Calculated properties

We ran DFT (PBE) on the (010) surface of FeAsS (P21/c) (5.6 Å film) (remark: doubtful) and found that its valence band maximum below the vacuum level is 5.0 eV. When bismuth incorporated on the sulfur sublattice in tungsten disulfide (P6_3/mmc) (1 of 16 replaced) is calculated with PBE0 (remark: doubtful), the total spin moment per cell is 0.500 μ_B and the maximum spin magnetic moment on a single atom is 0.057 μ_B. When carbon incorporated on the nitrogen sublattice (site 1 of 5) in In2N5Sc2Y (Imm2) (1 of 15 replaced) is calculated with r²SCAN+D3(BJ)-ATM, the theoretical largest energy gap near the Fermi level is 0.551 eV and the theoretical energy gap between occupied and unoccupied states is 0.142 eV. When RhAl3 (P4/mmm) is calculated with DFT-LDA, the electronic density of states near the Fermi level (within about 0.2 eV) is 0.398 states/eV per atom and the average vF is 7.205 10⁵ m/s. When rock-salt yttrium antimonide(001) (Fm-3m) (d_slab = 18.4 Å) is calculated with DFT (PBEsol), the surface energy is 0.6 J m⁻². When a neutral vacancy on the bismuth sublattice in bismuth oxysulfide (Fmmm) (supercell size: 25 atoms) is calculated with DFT (PBEsol) (remark: doubtful: the moment doesn't fit the electron count, so bands are partly filled on this k-mesh), the total spin moment per cell is 0.572 μ_B and the maximum spin magnetic moment on a single atom is 0.090 μ_B. We ran SCAN on nitrogen incorporated on the oxygen sublattice (next to 2 Si and 1 Ti) in titanium orthosilicate (P2/c) (with 12.5% nitrogen) and found that its total spin moment per cell is 1 μ_B and its maximum spin magnetic moment on a single atom is 0.590 μ_B. When Li2Sn5(100) (P4/mbm) (d_slab = 5.1 Å) is calculated with vdW-DF-cx, the surface energy is 0.6 J m⁻². We ran SevenNet-l3i5 (machine-learned potential) on neutral copper at an interstitial site in diamond cubic silicon (pure-element reservoirs, 32-atom supercell) and found that its energy of formation is 1.2 eV. We ran DFT-LDA on CaMoS2Cl (I-4m2) and found that its theoretical E_gap is 0.0 eV. We ran PET-MAD-S 1.6+D3(BJ) (machine-learned potential) on t-lanthanum vanadate(110) (d_slab = 7.9 Å) and found that its surface energy is 0.9 J m⁻². When AgCl2Cu (P3m1) is calculated with SevenNet-0 (machine-learned potential), the bulk modulus K is 43 GPa.